[PBEsol+D3(BJ)] Al2NP (space group No. 156), (0001) biaxial strain, ε = -2%: softest optical mode frequency at q = 0 (negative if unstable) = 136.2 1/cm